{"formula": "WVSe3Te", "sg": "P3m1", "xc": "rev-vdW-DF2", "energy of formation [eV/atom]": -0.50}
{"formula": "NdLaTe6", "case": "2D sheet", "xc": "DFT-LDA", "remark": "doubtful", "density of states within about 0.2 eV of the Fermi level [states/eV per atom]": 0.488, "spin polarisation near the Fermi level [%]": 21.76}
{"formula": "WMo3Te8", "sg": "Pmm2", "xc": "DFT-LDA", "hole mass (harmonic mean over directions) [m_e]": 1.336}
{"formula": "CuNiAuZn", "sg": "F-43m", "xc": "DFT (PBEsol)", "volume [Å³/atom]": 13.1}
{"formula": "Pb2CGe", "sg": "P3m1", "xc": "DFT (PBE)", "remark": "doubtful", "mean Fermi velocity [10⁵ m/s]": 3.940}
{"formula": "Ca2Y2CP2", "sg": "P-6m2", "xc": "PET-MAD-S 1.6 (machine-learned potential)", "elastic constant C44 [GPa]": 20.09}
{"formula": "WMo2", "sg": "P-3m1", "case": "+1.2% biaxial strain in the (0001) plane", "xc": "EAM (force field)", "lowest optical phonon at the zone centre (negative if imaginary) [cm⁻¹]": 154.3}
{"formula": "α-B", "sg": "R-3m", "case": "+3% uniaxial strain along [1-100]", "xc": "GLLB-SC", "theoretical smallest direct gap [eV]": 2.567, "measured": "B (amorphous): smallest direct gap 2.08 eV (298 K, onset of direct absorption, tentative assignment, 0.37 um film, optical absorption)"}